{"compound": "SiO₂ film on the Si(001) substrate in model 2", "system": "Si atom (bonded to 2 O at 1.60 to 1.62 Å, 1 H at 1.65 Å and 1 Si at 2.26 Å; bonded to the added H; 0.5 Å into the amorphous SiO2 from the interface) at interstitial H (charge +1; 0.2 Å into the Si from the interface) in a stack", "method": "HSE06 ΔSCF", "remark": "atoms' shifts narrowly missed their lab check; one small model of the interface; includes a wider rearrangement of the stack; atoms move off their sites; the frozen core made Si's shifts 12% too large in test molecules", "Si 2p chemical shift relative to the same atom in the absence of the defect [eV]": 1.23}